Calculated properties

We ran r2SCAN on a Ga atom (bonded to 5 O; to 4 O without the defect; 2.60 Å from the defect) at interstitial H (charge -1; as a hydroxyl; nearest metals Ga at 2.6 Å, Ga at 2.7 Å, Zn at 2.8 Å, In at 2.9 Å and In at 3.0 Å) in underdense amorphous InGaZnO4 of density 5.53 g/cm³ (remark: not checked against measurements; a learned potential made the glass; metals trap two of the electrons, and in HSE06 such forms are almost never as stable as charge +1; includes a lasting rearrangement of the glass; without the cell's charged background, about 0.2 eV higher per unit of positive charge; with the core hole its sign may differ) and found that its Ga 1s BE shift (initial state only) vs. mean Ga BE of the defect-free film is -0.39 eV and its ΔEB(Ga 1s, initial state) with respect to the same site in the defect-free cell is -0.41 eV.